DFT results

wurtz-stannite Ag2CdSiS4, Cl on the S site (Cl_S) (site 1 of 3), 1 out of 16 by r2SCAN → a-axis length 7.745 Å, unit cell dimension b 7.148 Å, c 6.625 Å, average distance from the dopant atom to the nearest neighboring atom 2.126 Å, relative variation of the volume per atom 3.012 %